r²SCAN run on Si at the Σ17 (410)[001] symmetric tilt grain boundary in fcc Cu, one solute atom per 0.79 nm² (remark: not checked against measurements) finished: FS segregation energy with the solute in its most stable site on either fracture surface, substitutional site in bulk Cu as zero (negative = bound) = -0.46 eV